Calculated properties

Pt3Fe [Cmmm], +4.5% biaxial strain in the (001) plane
functional: LDA (VWN)
magnetic moment: 0.98 μB/atom
experiment: unstrained Pt3Fe (disordered, Fm-3m): saturation moment per atom = 1 μB (disordered by plastic deformation, 24.9 at.% Fe)

LuNbO4 [P21]
functional: SevenNet-l3i5 (machine-learned potential)
volume: 12.0 Å³/atom

Cd1 S3 Zn2 [#156]
functional: vdW-DF-cx
volume: 21.6 Å³/atom

WPtS4 [C2/m]
functional: PBE+D3(BJ)
formation energy: -0.40 eV/atom

ordered SnS₁.₅Se₀.₅ [#26], uniaxial strain ∥ [010]: +1%
functional: HSE06@PBE
theoretical smallest direct gap: 1.561 eV

Re1 Se4 Ta1 [#187], at 1 GPa
functional: PBE+D3(BJ)
density of states within about 0.2 eV of the Fermi level: 0.782 states/eV per atom

In3 N5 Y2 [#139], constrained to the Y₂Sc₃N₅ lattice
functional: GGA-PBEsol
mean distance to the nearest neighbour: 2.275 Å
mean distance from the In site to its 6 nearest neighbours: 2.313 Å

B3 Bi1 Ni4 O10 [#8]
functional: PBE+U
largest spin moment on one atom: 1.800 μB